Computed values

When adsorbed MoCl5 on bare W(110) (coverage 0.88 × 10¹⁴ cm⁻², molecular state) is calculated with rev-vdW-DF2 (remark: at best metastable, as a reacted form is lower in r2SCAN+rVV10), the shortest interfacial Mo-W bond, adsorbate Mo to substrate W is 2.60 Å.